- Ba11Sb4Te5 [No. 9]: r2SCAN+rVV10 modulus of elasticity in shear 16 GPa, E-modulus 41 GPa